Calculated properties

compound  space group  functional  ρ [g/cm3]  E$_{compound}$ − E$_{competing}$ phases [meV per atom]  crystal binding energy relative to isolated atoms [eV atom⁻¹]
TlAgI2  I4/mcm  r2SCAN+rVV10  7.14  -2  2.62